First-principles data

With r2SCAN0, we obtain for a neutral He interstitial in KH4MnO2Cl3 (space group P-1) (44-atom cell) a calculated largest gap near E_F of 6.298 eV, a calculated energy gap between occupied and unoccupied states of 6.298 eV, a total magnetic moment per cell of 20 μB and a maximum local spin moment of 4.620 μB. With r2SCAN, we obtain for a (110)-oriented slab of CoPdTiZr (film thickness ~8 Å, plane indexed on the ordered lattice) an electronic DOS in a window of about ±0.2 eV centered on the Fermi energy of 0.834 states/eV per atom. Calculations on Ag2NbO6Ta (space group P4/mmm) with r2SCAN yield a cell volume per atom of 12 Å^3/atom. With r2SCAN, we obtain for Ca4Cu3Al (space group Pmm2) an electronic DOS in a window of about ±0.4 eV centered on the Fermi energy of 0.626 states/eV per atom.